Computed values

Formula; Case; Method; Remark; E_B(C 1s) (adsorbate-free surface E_vac = 0, calibrated to one experimental line) [eV]
amorphous SiO2 surface at a coverage of 4.1 Si-CH3 groups per nm²; "C atom (in C11H20O2; bonded to H and 2 C) of reacted 2,2,6,6-tetramethyl-3,5-heptanedione (enol) (turned into C12H23O2 (with CH3 from the slab, on Si)), surface coverage 0.34 nm⁻²"; HSE06 ΔSCF on r²SCAN+rVV10 geometries; "its lab check passed, but had no case like this; one small patch, and a learned potential made the glass; other products may be lower"; 288.51